## initially bare GaN(10-10), after replacing 2 N by 3 O at 3.0 places per nm², 0.99 nm² slab cell
r²SCAN+rVV10 results
remark: from a provisional projection
ICOHP(O-Ga), mean for added O bonded to 3 Ga: -5.47 eV
mean O-Ga bond order (ICOBI) for added O bonded to 3 Ga: 0.58